Calculated properties

Ru substituting for Al at the Σ7 (321)[-111] symmetric tilt grain boundary in CsCl-type RuAl, substituting for Al 1.5 Å from the boundary plane, one antisite atom per 1.00 nm² by DFT (r2SCAN) (remark: not checked against measurements) => impurity segregation energy with respect to a substitutional lattice site in bulk RuAl (negative if bound) -0.13 eV